formula & symmetry & case & method & transition level ε(0/-) measured from the VBM [eV] & transition level ε(0/-) measured down from the CBM [eV] \\
\hline
ordered Hg0.25Zn0.75Te & Pmn2_1, No. 31 & Li_Hg & DD-RSH-CAM & 0.05 & 1.99 \\